Calculations on the reaction Ga* + 3 F* + Ga(NMe2)3(g) → Ga vacancy + GaF2(NMe2)(g) + GaF(NMe2)2(g) at a top Ga atom (originally bonded to 6 F) on GaF3(01-12) at its sixfold site (2.01 nm² cell) with r2SCAN+rVV10 (remark: this method missed its lab check on which materials etch) yield an overall reaction energy per atom removed of 4.17 eV.
With RPBE//r2SCAN+rVV10, we obtain for the reaction Zr* + 4 F* + 2 Hdmae(g) → ZrF2(dmae)2(g) + 2 HF(g) (dmae = 2-dimethylaminoethoxide) at the added Zr atom (originally bonded to 6 F) on β-ZrF4(100) with one added ZrF4 unit (surface area of 1.54 nm² per cell) (remark: r2SCAN+rVV10 missed its lab check on which materials etch) an overall reaction energy per atom removed of 0.55 eV.
Calculations on the reaction Sn* + 4 F* + Hacnac(g) → Sn vacancy + SnF3(acnac)(g) + HF(g) (acnac = 4-iminopent-2-en-2-olate) at a top Sn atom (originally bonded to 5 O and 1 F) on fluorine-terminated rutile SnO2(110) at 9.3 F nm⁻² (surface area of 1.29 nm² per cell) with HSE06-D3(BJ)//r2SCAN+rVV10 (remark: r2SCAN+rVV10 missed its lab check on which materials etch; sensitive to the slab's thickness) yield an overall reaction energy per atom removed of 5.05 eV.
Calculations on the reaction Zr* + 4 F* + HNMe2(g) → Zr vacancy + ZrF3(NMe2)(g) + HF(g) at a top Zr atom (originally bonded to 6 F; already out on the surface, 6.4 Å from its lattice site) on fluorine-terminated m-ZrO2(-111) with a F surface density of 18.0 nm⁻² (1.33 nm² cell of a rebuilt version of the surface) with r2SCAN+rVV10 (remark: this method missed its lab check on which materials etch; the surface has many rebuilt forms, and lower ones may exist; the surface is metastable, as it has a lower form) yield an overall reaction energy per atom removed of 3.66 eV.